Task: estimate the r²SCAN result for the (100) surface of TaAsO5 [P4/n] (16.6 Å film).
Answer: electron affinity 5.04 eV